DFT results

Task: estimate the r2SCAN result for rhombohedral Sc$_{4}$IrAu$_{2}$Zn (R-3m, no. 166).
Answer: bulk modulus B$_{0}$ 115 GPa